crystal & space group & method & result & measured \\
\hline
Al$_2$Zn$_3$Ba & Cmcm & r2SCAN+rVV10 & density 5.31 g/cm³; energy above competing phases 26 meV/atom; cohesive energy 2.71 eV/atom; states at Fermi level 0.28 per eV per atom & - \\
SnCdK$_2$O$_4$ & C2 & DFT-r2SCAN & density 4.34 g/cm³; energy above competing phases 44 meV/atom & - \\
Ti$_2$Ba$_3$O$_7$ & Fmm2 & DFT-r2SCAN & density 5.95 g/cm³; energy above competing phases 6 meV/atom; cohesive energy 6.27 eV/atom & - \\
GaHo$_3$O$_6$ & Cmc2$_1$ & r2SCANh & density 8.51 g/cm³; energy above competing phases 1 meV/atom & - \\
Bi$_2$MgSr & I4/mmm & r2SCAN+rVV10 & density 6.97 g/cm³; energy above competing phases 11 meV/atom; cohesive energy 2.93 eV/atom; states at Fermi level 0.21 per eV per atom & - \\
La3Ga5SnO14 & P321 & DFT-r2SCAN & density 6.00 g/cm³; energy above competing phases -3 meV/atom; cohesive energy 5.65 eV/atom & - \\
anosovite-type Ta$_3$N$_5$ & - & DFT-r2SCAN & density 9.94 g/cm³; energy above competing phases -114 meV/atom; cohesive energy 7.22 eV/atom & density = 9.85 g/cm³ \\
TaRuSr$_2$O$_6$ & P2$_1$/c & DFT-r2SCAN & density 7.29 g/cm³; energy above competing phases 13 meV/atom; cohesive energy 6.24 eV/atom & - \\